Calculated properties

D019 MoCo3 in P63/mmc, Cd substituting for Mo, 1 in 6 by r2SCAN+rVV10 → density of states within about 0.4 eV of the Fermi level 0.877 states/eV per atom, spin polarisation near the Fermi level -27.39 %, net spin moment of the cell 15.79 μB, largest spin moment on one atom 1.359 μB
hexagonal GdNiP in #194, Sb_{P} center, 1 in 12 by DFT-r2SCAN → density of states within about 0.4 eV of the Fermi level 0.375 states/eV per atom, spin polarisation near the Fermi level 29.40 %, net spin moment of the cell 86.64 μB, largest spin moment on one atom 6.860 μB
hexagonal Hf4AuGaN2 in #187 by DFT-PBEsol → density of states within about 0.4 eV of the Fermi level 0.388 states/eV per atom
RhNi5In3Sn3 in Pmm2, Ga substituting for Sn (next to 3 In, 4 Ni and 2 Rh), 1 in 6 by HISS → density of states within about 0.4 eV of the Fermi level 0.315 states/eV per atom
CdI2-type ZrTe2, Pd_{Zr} center, 1 in 9 by vdW-DF-cx → density of states within about 0.4 eV of the Fermi level 0.378 states/eV per atom
ScHf3Ir12 in P4/mmm, neutral H interstitial, 32-atom cell by DFT-r2SCAN → density of states within about 0.4 eV of the Fermi level 0.732 states/eV per atom
monoclinic Zn3Al2Si3N8 in #6 by TASK → density of states within about 0.4 eV of the Fermi level 0.087 states/eV per atom
tetragonal Sr2Zn3InGe4 in #115 by MN15-L → density of states within about 0.4 eV of the Fermi level 0.225 states/eV per atom
tetragonal Cr5Ir in #123, Fe_{Ir} center, 1 in 4 by r2SCAN+rVV10 (remark: doubtful) → density of states within about 0.4 eV of the Fermi level 0.570 states/eV per atom, spin polarisation near the Fermi level 76.81 %, net spin moment of the cell 11.15 μB, largest spin moment on one atom 2.703 μB
orthorhombic La5Rh2Au in #69, Au_{Rh}^× center (site 1 of 2), 32-atom cell by HISS → density of states within about 0.4 eV of the Fermi level 0.875 states/eV per atom
tetragonal TiTaCo2Al4 in #99 by WC → density of states within about 0.4 eV of the Fermi level 0.699 states/eV per atom
YTiCu2Pd4 in Pmm2 by WC → density of states within about 0.4 eV of the Fermi level 0.566 states/eV per atom